Simulation summary

1T-Gd2CCl2 by rVV10 => minimum optical phonon frequency ω_min at the Γ point (imaginary modes negative) 79.65 cm⁻¹
TaPt6Si4 [P-6m2] by PBEsol => minimum optical phonon frequency ω_min at the Γ point (imaginary modes negative) 22.29 cm⁻¹
FePdAl2 [P4/mmm] by PBEsol => minimum optical phonon frequency ω_min at the Γ point (imaginary modes negative) 147.3 cm⁻¹
CrSbF6 [R-3], +4.5% shear strain between [1-100] and [0001] by r2SCAN (remark: doubtful: it relaxed to a cell whose proportions differ from the given one's by over 8%) => minimum optical phonon frequency ω_min at the Γ point (imaginary modes negative) 109.4 cm⁻¹